Calculated properties

* Y4Ni2InB6 in #166: DFT (r2SCAN) ΔE_f -0.6 eV per atom
* BaIn2Ge2 in P-3m1: r2SCAN+rVV10 ΔE_f -0.5 eV per atom
* PdCrTiO6 in P42nm: DFT (r2SCAN) ΔE_f -2.0 eV per atom
* LuInO3 in #73: DFT (r2SCAN) ΔE_f -2.8 eV per atom
* YAu2Si2 in #139: DFT (PBEsol) ΔE_f -0.6 eV per atom
* AuCdIn in F-43m: DFT (r2SCAN) ΔE_f -0.3 eV per atom
* Sn2SeBr2 in #166: r2SCAN+rVV10 ΔE_f -0.6 eV per atom
* chalcopyrite CuAlS2 in I-42d: HSEsol ΔE_f -1.0 eV per atom
* Y3VO6 in Ibca: DFT (r2SCAN) ΔE_f -3.5 eV per atom
* Fe3CoGa in #8: DFT (r2SCAN) ΔE_f -0.1 eV per atom
* hexagonal antiperovskite LiBa3N: DFT (r2SCAN) ΔE_f -0.4 eV per atom
* PrPd2Ga in Pnma: DFT (r2SCAN) ΔE_f -0.9 eV per atom